Computed values

At the PET-OMat-S (machine-learned potential) level, BeZnS2 [P-4m2] shows a shear modulus (Hill average) of 45.45 GPa, a Young's modulus (Hill average) of 114.6 GPa, an elastic constant C11 of 146.7 GPa, an elastic constant C12 of 30.16 GPa, an elastic constant C13 of 60.01 GPa and an elastic constant C33 of 125.1 GPa.

At the PET-OMAD-S (machine-learned potential) level, Nb4V2CN5 [P3m1] shows a shear modulus (Hill average) of 165.9 GPa, a Young's modulus (Hill average) of 421.1 GPa, an elastic constant C11 of 533.1 GPa, an elastic constant C12 of 194.0 GPa, an elastic constant C13 of 173.9 GPa and an elastic constant C33 of 585.4 GPa.